Q: What does PBEsol give for Al0.67Sc0.33N in the flat-layer P6_3/mmc-type hexagonal structure (planarity imposed), 16.7% of cation sites occupied by B (in-plane lattice fixed to that of wurtzite (0001) at +1% biaxial strain, one Al24Sc16B8N48 special quasirandom structure) (remark: not checked against measurements)?
A: The lattice constant a is 3.255 Å and the lattice constant c is 4.639 Å.

Q: What does HSE06 give for polar orthorhombic (Pca21) HfO2 with Nb on 12.5% of the cation sites and N on 6.25% of the anion sites (stress-free, one quasi-random Hf28Nb4O60N4 cell) (remark: not checked against measurements)?
A: The lattice constant a is 5.236 Å, the lattice constant b is 5.013 Å and the lattice constant c is 5.052 Å.

Q: What does r²SCAN give for VN (vanadium nitride) (space group P-6m2)?
A: The lattice constant a is 2.731 Å and the lattice constant c is 2.638 Å.

Q: What does LDA give for wurtzite GaN containing 33.3 at.% lanthanum relative to total cations ((0001) film, in-plane biaxial strain +3%, a single quasi-random Ga32La16N48 configuration) (remark: not checked against measurements)?
A: The lattice constant a is 3.496 Å and the lattice constant c is 5.302 Å.